DFT results

[DFT (LDA)] CoPd2 [Immm], spins 90° spiral: net spin moment = 0.00 μB per atom